Compound & Space group & Case & Method & Remark & Result \\
\hline
acetic acid adsorbed on α-cristobalite SiO2(101) with 4.9 Si-H per nm² & - & molecular adsorption, coverage 0.61 nm⁻² & r²SCAN+rVV10 & at best metastable, as a reacted form is lower in r2SCAN+rVV10 & Bader charge on the adsorbate (net, positive for electron loss) -0.01 e; shift in the local vacuum level above the surface upon adsorption -0.07 eV \\
bare θ-TaN(0001), ending in Ta & - & C atom (in C5HF6O2; bonded to 3 F and C; one of 2 alike) of reacted hexafluoroacetylacetone (enol) (split into C5HF6O2 (on Ta) and H (on Ta)), coverage 1.12 × 10¹⁴ cm⁻² & PBEsol ΔSCF on r²SCAN+rVV10 geometries & not checked against measurements; the surface is metastable, as it has a lower form; other products may be lower & core-level C 1s binding-energy shift (relative to C bonded to 3 F and C in gaseous Hhfac, a mean over 2 such atoms, after adding the adsorbate-free surface's work function) -2.27 eV \\
(110) surface of molybdenum, initially bare, with 10.7 nitrogen atoms added per square nanometer & - & recoil ejection of N from the surface, N atom 0.33 Å below the topmost atom, with 3 N-Mo bonds to the surface, recoil along the outward surface normal, 0.84 nm² cell, 0 K & r²SCAN molecular dynamics & this method missed its lab check on differences between elements' cohesive energies; a weaker kick sends it skimming sideways, and might free it in the end & threshold energy for recoil ejection 9.69 eV; threshold recoil energy normalized to the frozen-atom removal energy 1.37 \\
o-hafnium(IV) oxide & Pca2$_1$, No. 29 & complex of a lanthanum substitutional on hafnium and an interstitial hydrogen atom, charge 0, C1 symmetry, local vibrational mode: the 2nd highest of 2, a bend or wag of H across its bond to O & r²SCAN & - & fraction of the mode's kinetic energy localized on the defect's H atom 0.92; squared amplitude of the normalised mass-weighted eigenvector on one O atom at a distance of 0.97 Å from the defect H 0.04 \\
C diffusion along the Cu(111)/Mo(110) coincidence interface & - & commensurate 10:8 supercell, rotated 5.3°, with Mo strained 0.3%/-1.7% & r²SCAN & this method missed its lab check; an idealized interface & C_i migration barrier, [$\bar{1}$01] direction 1.13 eV; C_i migration barrier, [1$\bar{2}$1] direction 1.44 eV \\
zinc-blende Si$_{0.5}$Ge$_{0.5}$ & - & complex of a phosphorus substitutional on germanium and an interstitial oxygen atom, an ordered alloy, charge +1, Cs symmetry, local vibrational mode: the 5th highest of 7 & r²SCAN & - & kinetic energy fraction of the mode localized on a Si neighbor at 1.60 Å from the defect O 0.34; fraction of the mode's kinetic energy localized on the defect's P atom 0.10; higher of the kinetic energy distribution (KED) fractions for the 2 silicon atoms 2.37 Å from the defect's phosphorus 0.06; kinetic energy fraction of the mode localized on the smaller contributor of the 2 Si neighbors at 2.37 Å from the defect P 0.05; mode kinetic energy fraction on the larger contributor of 2 nearby Ge atoms 0.04; fraction of the mode's kinetic energy on a nearby Ge atom (smaller contribution of 2 such atoms) 0.04 \\
HfZrO4 & Pc & W on Hf's site next to interstitial O, polar orthorhombic phase, Hf and Zr in alternate (001) planes, charge -2, spin 1, about C1 symmetry, nucleus: Zr with 8 O at 2.06 to 2.87 Å, 3.51 Å from the atom with the most spin & DD-PBE0 on HSE06 geometries & hardly checked against measurements for such a metal; the isotropic part is numerically unsure by about 3 MHz; the isotropic part lacks core polarization & isotropic component of the ⁹¹Zr hyperfine tensor -5.43 MHz \\
ScF3(100) at its fivefold site & - & ligand transfer F* + SiCl4 → Cl* + SiFCl3, which hands Cl to a top Sc atom (originally bonded to 5 F), 1.62 nm² cell & RPBE//r²SCAN+rVV10 & r2SCAN+rVV10 missed its lab check on barriers & activation barrier relative to the adsorbed state 0.73 eV; saddle-point energy relative to the separated reactants 0.96 eV; reverse activation energy from the adsorbed products 0.54 eV \\
bare (1$\bar{1}$02) surface of α-Al$_2$O$_3$ & - & ordered monolayer of the amine C8H19N (R-NH2 → RNH2*, R = octyl), 2.74 molecules per square nanometre, with 2 in the computational cell & BEEF-vdW on rev-vdW-DF2 geometries & not checked against measurements & SAM formation energy per molecule vs the unfunctionalized surface and gas-phase precursor (negative if exothermic) -1.87 eV \\
Si(100)-(2×1), with one F on each dimer atom & - & recoil ejection of SiF from the surface, kick 50° from the outward normal at a random open azimuth to the group SiF as a whole, which has 3 Si-Si bonds to the surface and whose Si lies 1.51 Å below the highest atom, 1.18 nm² cell at 0 K & r²SCAN molecular dynamics & not checked against measurements; may be off, as the trajectory didn't conserve energy well & kinetic energy left in the outward centre-of-mass motion of SiF$_2$ once free of the surface, estimated for a recoil of 7.925 eV 0.22 eV \\
rhombohedral LaAlO3 & R-3c & interstitial H next to interstitial H, charge 0, atom: O with 2 Al at 1.91 Å and 4 La at 2.45 to 3.10 Å, 2.1 Å from the defect & PBEsol ΔSCF on r²SCAN geometries & such values missed their lab check & ΔE$_B$(O 1s) relative to the perfect crystal -0.20 eV \\
extra strontium atom in phosphosilicate glass with a 1:8 P-to-Si ratio & - & E$_F$ halfway between the valence and conduction band edges & r²SCAN+rVV10 on r²SCAN geometries & not checked against measurements; the glass is a bond-switching model & energetically favored charge state 2 e \\
c-boron nitride & - & interstitial platinum atom & DD-RSH-CAM & a lower state may be missing; the guest may have taken a host atom's site; not converged with the cell's size; this method missed its lab check on levels & ZPL (e⁻ capture at q = +1) 3.40 eV; Franck-Condon shift d$_{FC}$ for capture of an electron by a center of charge +1 0.60 eV; average vibrational quantum for electron capture by a centre of charge +1 139 meV; classical nonradiative multiphonon (NMP) barrier for electron capture in charge state +1 3.30 eV; peak photon energy emitted if electron capture by the +1 charge state is radiative 2.81 eV; full width at half maximum of the emission band at 300 K for electron capture at charge +1 0.68 eV \\
MeOH adsorbed on GaN(10-10), with one NH2 on each top Ga and one H on each top N & - & molecular adsorption, coverage 1.01 nm⁻² & r²SCAN+rVV10 & - & surface distortion energy 0.22 eV; ΔE$_{def}$ of the adsorbate 0.09 eV; interaction energy between the distorted adsorbate and distorted surface -0.99 eV; change in nonlocal dispersion energy on adsorption -0.17 eV; change in zero-point vibrational energy on adsorption 0.03 eV; highest harmonic vibrational frequency of the adsorbate 3069 1/cm \\
bare Co(0001) & - & N atom (bonded to C and N, and to Co of the surface) of intact adsorbed 1,2,4-triazole, coverage 1.19 per nm² & r²SCAN ΔSCF on r²SCAN+rVV10 geometries & its lab check passed, but had no case like this & N 1s binding energy (referenced to the Fermi level, calibrated to one measured line) 400.16 eV \\
single H substituting for one O in amorphous In–Sb oxide of composition In:Sb = 5:1 & - & avg. over sites & HSE06 (relaxed in HSE06) + transition-state theory with r²SCAN prefactors & a learned potential made the glass; not checked against measurements; in r2SCAN it would probably ionise first at some sites & log10 hopping rate [s⁻¹], metal-bound H to OH, lowest-E$_a$ hop, charge state +1, 100 °C 1.8; log10 hopping rate [s⁻¹], metal-bound H to OH, lowest-E$_a$ hop, charge state +1, 250 °C 5.0; log10 hopping rate [s⁻¹], metal-bound H to OH, lowest-E$_a$ hop, charge state +1, 400 °C 6.8 \\
gaseous BBr2SiBrF2 & - & - & ωB97X-D3(BJ) & - & μ 1.41 D \\
BaF2(111) & - & reaction Ba* + 2 F* + 2 CH4(g) → Ba vacancy + Ba(CH3)2(g) + 2 HF(g) at a top Ba atom (originally bonded to 7 F), 1.48 nm² cell & ωB97M-V//r²SCAN+rVV10 & r2SCAN+rVV10 missed its lab check on which materials etch & overall reaction energy per atom removed 11.95 eV \\
TiSi2 & Cmcm & free-standing 0.8 nm thick (110) film, 14 atomic layers, both faces Si-terminated and cut 0.40 Å above the next Si layer & r²SCAN & this method missed its lab check on elements' work functions & Φ 5.14 eV \\
monoclinic zirconium(IV) oxide & P2$_1$/c, No. 14 & complex of a fluorine substitutional on oxygen and a titanium substitutional on zirconium, charge -1, spin 1, on the O site with 3 Zr at a mean 2.09 Å, about C1 symmetry, nucleus: Zr with 7 O at 2.09 to 2.27 Å, 3.28 Å from the atom with the most spin & r²SCAN on HSE06 geometries & not checked against measurements & ⁹¹Zr quadrupole coupling constant C$_Q$ 13.7 MHz \\
aqueous cleavage of the Sn-O bond of Sn(OH)3-OSn(OH)2CH3 (a cluster model of a tin-oxo resist) by F⁻ & - & extra explicit waters: 3, etchant: 1 M, path: new group binds to the metal first & r²SCAN-D4/SMD//B3LYP-D4 & this method missed its lab check; the change with temperature is unreliable; the metal has fewer neighbors than in many solids, so may react far more easily than its film; the metal may hold too few waters; ωB97M-V's barriers on metals are below measured ones; forms with a further bridge, which can be much lower, were left out & common logarithm of the transition-state theory (TST) rate per bond per second in 1 molar etchant at 80 °C 6.6 \\
adsorbate-free Pt(111) & - & reaction OH* → O* + H* (ligand's decomposition on a metal; following H2O → OH* + H), in-plane supercell area 1.07 nm² & r²SCAN+rVV10 & its electronic state is in doubt & zero-point correction to the activation barrier -0.16 eV; ZPE correction to the reaction energy -0.11 eV \\
c-BN:Si (F-43m) with Si_N on 3.12% of N sites, 2.7×10²¹ cm⁻³ & - & regular array of uncharged dopant atoms, r2SCAN-optimized cell of the undoped host, site point group 3m, spin-orbit effects omitted & LAK on r²SCAN geometries & not checked against measurements; another form is close in energy, and other methods may prefer it & calculated mean position of the lowest impurity band in the minority spin channel within the gap above E$_{VBM}$ 1.94 eV; calculated E$_{IB}$,bottom − E$_V$ for the lowest minority-spin impurity band in the gap 1.70 eV; calculated minority-spin lowest impurity band in the gap, top above the valence band maximum 2.20 eV; occupancy of the lowest minority-spin impurity band in the band gap 100 %; share on Si of the lowest minority-spin impurity band in the gap 27 %; contribution of the neighbors of Si to the lowest minority-spin impurity band in the gap 33 % \\
diamond-cubic Ge & Fd-3m & interstitial Co, at the measured lattice, charge +1, spin 1, about Td symmetry, nucleus: Ge with 4 Ge at 2.44 to 2.45 Å, 4.98 Å from the atom with the most spin, mean of 4 alike & PBEsol on HSE06 geometries & the isotropic part lacks core polarization & isotropic ⁷³Ge hyperfine constant 1.71 MHz; ⁷³Ge axial hyperfine parameter b (defined by A∥ = a + 2b) -0.01 MHz \\
CuAu-type In$_{0.5}$Ga$_{0.5}$As & - & palladium substitutional on gallium, In and Ga in alternate (001) planes (the real alloy is mostly random), charge -1, atom: Ga with 4 As at 2.42 to 2.49 Å, 4.3 Å from the defect & r²SCAN & - & net Bader charge on Ga in the ground state 0.66 e; change in Ga Bader charge relative to the perfect crystal -0.02 e \\
RuO$_4$ on CH$_3$/Ru(0001) at a precoverage of 5.9 CH$_3$/nm² & - & slab cell with a surface area of 1.02 nm² & optB88-vdW//rev-vdW-DF2 & the same calculation in rev-vdW-DF2 missed its lab check on clean surfaces; an adsorbed state may be short-lived; it may split as it lands & ΔE$_{ads}$ (negative for stable adsorption) -4.00 eV \\
SiH3 adsorbed on Si-terminated PtSi(011) (axes b < a < c) precovered with 4.4 PF3 per nm² & - & 1.58 nm² cell & rev-vdW-DF2 & the layer rearranges into a lower form than its reference; an adsorbed state may be short-lived; the search may have missed a lower arrangement of the layer & shortest Si_ads–Si_surf distance 2.38 Å; longest Si-H bond length in the adsorbate 1.50 Å \\
4H-carborundum & P6$_3$mc, No. 186 & complex of an aluminum substitutional on silicon and a scandium substitutional on silicon, 4H polytype, charge -1, spin 1/2, on the hexagonal site of Si and the quasi-cubic site of Si, about Cs symmetry, nucleus: C with 3 Si at 1.85 Å and 1 Al at 1.95 Å, 3.08 Å from the atom with the most spin, mean of 2 alike & PBEsol on HSE06 geometries & - & carbon-13 contact hyperfine coupling 3.87 MHz; dipolar ¹³C hyperfine coupling constant T (A∥ = a$_{iso}$ + 2T) 3.50 MHz; Voronoi spin population of the atom 0.032 electrons \\
C substituting for O close to the interface between amorphous Al$_2$O$_3$ and bixbyite In$_2$O$_3$(001) & - & 0.4 Å deep in a-Al$_2$O$_3$, measured from interface 1 & HSE & one site in one model; a metastable level; includes a wider rearrangement of the stack; this method missed its lab check & ε(+5/+4) − E$_{VBM}$ of bixbyite In$_2$O$_3$ 1.11 eV \\
NbAl$_3$ (niobium trialuminide) & I4/mmm, No. 139 & zirconium substitutional on aluminum, lowest-energy inequivalent site & RPBE on r²SCAN geometries & not checked against measurements & dissolution energy of Zr with elemental bulk Zr and Al as reference states 0.86 eV \\
amorphous In-Zn-O with In:Zn = 1:5 & - & In atom (bonded to 6 O; 3.94 Å from the defect) at an O vacancy holding one H (charge -1; as H on metal; the missing O was bonded to 1 In and 3 Zn; nearest metals Zn at 1.9 Å, Zn at 2.0 Å, Zn at 2.1 Å, In at 2.6 Å and Zn at 3.1 Å) & r²SCAN & not checked against measurements; a learned potential made the glass; metals trap two of the electrons, and in HSE06 such forms are almost never as stable as charge +1; without the cell's charged background, about 0.2 eV higher per unit of positive charge; with the core hole its sign may differ & In 1s XPS binding energy shift (initial-state approximation) referenced to the mean of all In sites in the defect-free film -0.21 eV; ΔE$_B$(In 1s, initial state) with respect to the same site in the defect-free cell 0.03 eV \\
amorphous 2:3:1 indium-gallium-zinc oxide & - & In atom (bonded to 6 O; 3.70 Å from the defect) at an O vacancy with one H 6.0 Å away (charge -1; as H on metal; the missing O was bonded to 1 In and 2 Ga; the metals nearest to the vacant site are In at 2.0 Å, Zn at 2.3 Å, Ga at 2.5 Å, Ga at 3.0 Å and In at 3.1 Å) & LAK on r²SCAN geometries & such values missed their lab check, which had only other elements; a learned potential made the glass; it may ionize in a larger cell; metals trap two of the electrons, and in HSE06 such forms are almost never as stable as charge +1 & indium-115 quadrupolar coupling C_Q 153 MHz \\